DFT results

Al6As5P (No. 8); PBEsol; V/N 22.5 Å³ per atom